Task: estimate the HSE06 result for PtSeTe (C2/m) (remark: doubtful: it includes the strain energy of another functional's geometry).
Answer: formation energy per atom -0.42 eV atom⁻¹

Task: estimate the r²SCAN result for Ti6AgSe8 (R-3).
Answer: formation energy per atom -1.11 eV atom⁻¹

Q: What does r2SCAN+rVV10 give for Pb2SnSiP4 (I-4)?
A: The formation energy per atom is 0.02 eV atom⁻¹.

Q: What does GAM give for MnFe2PtPd2 (P2/m) (remark: not the ground state; doubtful: it includes the strain energy of another functional's geometry)?
A: The formation energy per atom is -0.17 eV atom⁻¹.

Task: estimate the MS0 result for YNiIn (Pnma) (remark: doubtful: it includes the strain energy of another functional's geometry).
Answer: formation energy per atom -0.55 eV atom⁻¹

Q: What does HSE06 give for LuNbO4 (I41/amd) (remark: doubtful: it includes the strain energy of another functional's geometry)?
A: The formation energy per atom is -3.21 eV atom⁻¹.

Task: estimate the OFR2 result for CaAgF4 (I4/mcm) (remark: doubtful: it includes the strain energy of another functional's geometry).
Answer: formation energy per atom -2.52 eV atom⁻¹

Task: estimate the r²SCAN result for ZrZnInAl (Pmmm).
Answer: formation energy per atom -0.42 eV atom⁻¹

Q: What does r²SCAN give for Hg4SiGe3 (R3m)?
A: The formation energy per atom is 0.31 eV atom⁻¹.

Q: What does PBEsol give for SrGeF6 (R-3m)?
A: The formation energy per atom is -3.07 eV atom⁻¹.

Q: What does HSE06 give for Fe3PtNi2 (P3m1) (remark: doubtful: it includes the strain energy of another functional's geometry)?
A: The formation energy per atom is -0.03 eV atom⁻¹.

Task: estimate the MS2 result for SrAg2F8 (I422) (remark: doubtful: it includes the strain energy of another functional's geometry).
Answer: formation energy per atom -1.80 eV atom⁻¹

Task: estimate the r2SCAN+rVV10 result for Ca2Au2STeF2 (P4mm).
Answer: formation energy per atom -2.03 eV atom⁻¹

Q: What does RPA@r2SCAN give for ScLi4Sn (F-43m)?
A: The formation energy per atom is -0.13 eV atom⁻¹.

Task: estimate the r²SCAN result for LaSb2O4Cl (P4/mmm).
Answer: formation energy per atom -2.18 eV atom⁻¹

Task: estimate the r2SCAN+rVV10 result for Pb3SiC6 (R3m).
Answer: formation energy per atom 1.50 eV atom⁻¹